Calculated properties

1. Al3Zr (Pm-3m), Zr on Al's site: PBEsol + dilute-defect thermodynamics (remark: not checked against measurements) effective formation energy at 300 °C in the stoichiometric crystal 0.86 eV, E_f^eff (300 °C, 0.2 at.% excess Al) 1.88 eV, E_f^eff (300 °C, 0.2 at.% excess Zr) 0.00 eV
2. diamond cubic Si (Fd-3m), Sb on Si's site next to interstitial Cl, net spin 1 μB at charge +1 and 0 μB at charge 0, in a metastable form at charge 0: DD-r2SCAN (remark: one charge is never the lowest (negative U); the pair isn't bound at some charges; one vibration describes it poorly; such barriers missed their lab check, and real ones can be far lower) E_b (Marcus), electron capture, q = +1 0.01 eV
3. clean (110) surface of RuAl, intact adsorbed WCl6, coverage 1.00 per nm²: r2SCAN on r2SCAN+rVV10 geometries (remark: at best metastable, as a reacted form is lower) Φ_(surface+adsorbate) 5.47 eV
4. hydroxylated MgO(111), with 13.1 bridging OH per nm², band of the O-H stretch of weakly hydrogen-bonded OH bonded to three Mg (3 modes per cell) at the reacting site after the step O-H* + HfCl4 → O-HfCl3* + HCl, 0.9 nm² cell: r2SCAN+rVV10 (remark: such values missed their lab check in r2SCAN+rVV10; the product may have lower forms) mean harmonic wavenumber weighted by IR intensity 3716 cm-1, ν̃_harm with H replaced by ²H 2706 cm-1
5. reaction Ru(Me-amd)2(CO)2* + H* → Ru(Me-amd)(CO)2* + HMe-amd* on Ru(0001) precovered with 5.0 H per nm², 1.59 nm² cell, HMe-amd: N,N'-dimethylacetamidine, Me-amd: N,N'-dimethylacetamidinate: harmonic transition-state theory on optB88-vdW//rev-vdW-DF2 (remark: the same calculation in rev-vdW-DF2 missed its lab check on clean surfaces' barriers; the saddle has no imaginary mode on a rigid slab; the search may have missed a lower arrangement of the layer; the barrier may be too low, as DFT didn't follow the whole path; DFT didn't follow the whole path; may be too fast, as any rise to the separated fragments isn't counted) 200 °C forward rate constant per site at unit coverages, log10(k/s⁻¹) 6.1, 300 °C forward rate constant per site at unit coverages, log10(k/s⁻¹) 7.4, 400 °C forward rate constant per site at unit coverages, log10(k/s⁻¹) 8.3
6. GeH(GeH3)(SiH3)-GeH3 + H2O2 reaction in water (Ge-Ge bond oxidation, SiGe cluster model), 3 further explicit waters, etchant at 1 mol/L, one-step oxidation: LC-ωPBE-D3(BJ)/SMD//B3LYP-D4 (remark: this method missed its lab check) relative Gibbs energy of the pre-reactive complex (25 °C, separated reactants as zero) 25.5 kJ mol⁻¹, Gibbs energy of the transition state relative to the separated reactants (2 Ge-O bonds form, Ge-Ge breaks, O-O breaks and H transfer, 25 °C) 214.0 kJ/mol, Gibbs energy ΔG of the post-reactive complex relative to the reactants at infinite separation (25 °C) -316.6 kJ mol⁻¹
7. O-atom loss on electron ionization of gaseous WO2I2 (products: WOI2⁺ + O + 2 e⁻): PBE0-D3(BJ)//ωB97X-D3(BJ) (remark: not checked against measurements) thermochemical threshold E_th(0 K) 15.03 eV
8. HfO2 in space group Pca2₁ (No. 29), (101) film at -3% biaxial strain, uniform polarization reversal with oxygen crossing the cation planes, through Pbcm: r2SCAN meta-GGA (remark: the same calculation in r2SCAN+rVV10 missed its lab check; real films switch at far lower fields) intrinsic coercive field from max. dE/dP along the path, forward switching 15.7 MV/cm, intrinsic switching field from the maximum slope of the energy path, backward 15.7 MV/cm
9. YNiGa4 (Cmcm), r2SCAN structure, axes a < c < b: HSE06 hybrid DFT ballistic conductance per unit area across the (001) plane 0.501 ×10¹⁵ S/m², ballistic conductance per unit area across the (100) plane 0.538 ×10¹⁵ S/m², ballistic conductance per unit area across the (010) plane 0.357 ×10¹⁵ S/m², ballistic conductance per unit area across the (110) plane 0.526 ×10¹⁵ S/m², ballistic conductance per unit area across the (101) plane 0.520 ×10¹⁵ S/m², ballistic conductance per unit area across the (011) plane 0.476 ×10¹⁵ S/m²
10. the reaction CoCl* + H* → Co* + HCl* on Si-terminated CoSi2(111): RPBE//rev-vdW-DF2 (remark: this method puts whole depositions too far uphill) reaction energy relative to isolated adsorbed species, without coadsorbate interactions 0.83 eV
11. wurtzite ZnO (P63mc), interstitial Li, charge +1, no free-carrier scattering, 1e20 defects/cm³: r2SCAN + T-matrix and Boltzmann transport (remark: this method missed its lab check on dopants that give free carriers; the defect's scattering is probably a little low; the longest shear waves are probably too slow) average phonon-defect scattering rate at 0.5 THz due to force-constant changes only 0.016 ns⁻¹, average phonon-defect scattering rate at 1 THz due to force-constant changes only 0.25 ns⁻¹
12. Ga monomer on bare GaN(10-10): transition-state theory on r2SCAN+rVV10 (remark: this method missed its lab check on barriers; the prefactor is assumed, and may be tenfold off) hopping rate per path in the easiest direction at 25 °C 43000 s⁻¹, hopping rate per path in the easiest direction at 100 °C 1.7e+06 s⁻¹, hopping rate per path in the easiest direction at 250 °C 1.1e+08 s⁻¹, hopping rate per path in the easiest direction at 400 °C 1.1e+09 s⁻¹
13. amorphous solid Rh80B20, melt-quenched: GGA-PBEsol (remark: a learned potential made the glass) density 11.3 g cm⁻³
14. extra Al atom in organosilicate glass (SiCOH), CH2 bridge fraction 25%, charge +2, mean over cells' lowest sites: r2SCAN meta-GGA (remark: this method missed its lab check; the glass is a bond-switching model) separation of the aluminum atom from its closest neighbor 1.89 Å
15. cubic scandium trialuminide (No. 221), point defect Cl_Sc: r2SCAN meta-GGA (remark: not checked against measurements) ΔE_f relative to the most stable Cl site (Al-rich limit set by E_f = 0 for a native defect) 0.00 eV, ΔE_f relative to the most stable Cl site (Sc-rich limit set by E_f = 0 for a native defect) 2.69 eV, formation energy relative to the most stable Cl site, at the midpoint of the chemical potential range 0.96 eV
16. gas-phase dissociative ionization e⁻ + AlF3(NCMe) → AlF2(NCMe) + F⁺ + 2 e⁻, NCMe: acetonitrile: CCSD(T)//ωB97X-D3(BJ) (remark: not checked against measurements) thermochemical threshold E_th(0 K) 24.54 eV
17. amorphous HfO2 between TiN(001) electrodes with 5.2 more O per nm², O atom (bonded to 1 Mg at 1.91 Å and 2 Hf at 2.00 to 2.04 Å; bonded to the added Mg; 4.2 Å into the amorphous HfO2 from the electrode's outer plane) at Mg on Hf's site (3.1 Å into the amorphous HfO2 from the electrode's outer plane) in a stack: LAK ΔSCF on r2SCAN geometries (remark: atoms' shifts narrowly missed their lab check; one small model of the interface; the stack has a lower, rebuilt form) O 1s binding energy shift with respect to the same atom without the defect -0.45 eV
18. Ni/Si-terminated NiSi(111) with one Ni atom 0.3 Å below the surface replaced by Hf, axes b < a < c, Hf relaxes off the site: rev-vdW-DF2 (remark: this method missed its lab check on pure metals) Hf-on-Ni substitutional formation energy E_form with chemical potentials from the elemental solids (Ni ferromagnetic) 0.41 eV
19. gas-phase dissociative electron attachment e⁻ + Sn(OH)(OiPr) → Sn(OH) + OiPr⁻: B2GP-PLYP-D3(BJ)//ωB97X-D3(BJ) (remark: not checked against measurements) thermochemical threshold E_th(0 K) 1.90 eV
20. substitutional F on the S site in freestanding 2H-MoS2 monolayer: rev-vdW-DF2 (remark: a lower bound, as the guest's own compounds aren't counted; not checked against measurements) neutral defect formation energy (Mo-rich, F from F2 gas) -1.74 eV, neutral defect formation energy (S-rich, F from F2 gas) -0.40 eV
21. 2H-aluminium nitride, point defect Ge_Al, charge -1: HSE06 hybrid DFT d(Ge–N) for the 3 closest N atoms 2.01 Å, harmonic germanium–nitrogen stretch constant for the 3 closest nitrogen atoms 7.5 eV/Å², interatomic distance r(Ge–N) to the 4th closest N atom 2.71 Å, Ge–N stretching force constant for the 4th nearest N atom 0.8 eV/Å²
22. amorphous-phase TiO2, one Ne atom, at one cell's bottleneck, in a ring of 5 Ti and 5 O atoms, centred 1.34 Å from the nearest atom of the undisturbed glass, closest contact Ne to O 2.27 Å: rev-vdW-DF2 on r2SCAN+rVV10 geometries (remark: not checked against measurements; a learned potential made the glass; bonds of the glass change; the top is approximate, as no saddle converged) permeation activation energy E_P (maximum along the most favorable pathway through the glass, measured from the free gas) 2.13 eV, diffusion activation energy E_D (maximum along the most favourable pathway through the glass, measured from the most stable site) 1.79 eV
23. a-In-Ga-O (cation ratio In:Ga = 1:1), O atom (neighbours Ga at 1.84 Å (which has 5 O), In at 2.10 Å (5 O), In at 2.14 Å (6 O)), defect-free, quenched sample 2: r2SCAN ΔSCF (remark: not checked against measurements; a learned potential made the glass) ΔBE(O 1s) relative to the O mean in the defect-free film 0.12 eV
24. gas-phase dissociative electron attachment e⁻ + Pt(MeCp)Me3 → PtMe3 + MeCp⁻: r2SCAN-D4//ωB97X-D3(BJ) (remark: not checked against measurements) thermochemical threshold E_th(0 K) 1.48 eV